According to r2SCAN+rVV10 on rescaled r2SCAN geometries, P trapped at a vacancy in wolfram (W) (Pm$\bar{3}$n, no. 223) (energetically most favorable W site) (remark: not checked against measurements) has a base-10 logarithm of the number of vacancies per host atom needed to bind half of the phosphorus atoms at 100 °C of -94.5, a base-10 logarithm of the number of vacancies per host atom needed to bind half of the phosphorus atoms at 400 °C of -52.8 and a base-10 logarithm of the number of vacancies per host atom needed to bind half of the phosphorus atoms at 800 °C of -33.4.
At the RPBE on rescaled r2SCAN geometries level, P trapped at a vacancy of Hf in hafnium mononitride (HfN) (Fm$\bar{3}$m, no. 225) (remark: not checked against measurements; the small cell strains the interstitial, raising its energy) shows a base-10 logarithm of the number of vacancies per host atom needed to bind half of the phosphorus atoms at 100 °C of -30.5, a base-10 logarithm of the number of vacancies per host atom needed to bind half of the phosphorus atoms at 400 °C of -17.2 and a base-10 logarithm of the number of vacancies per host atom needed to bind half of the phosphorus atoms at 800 °C of -11.0.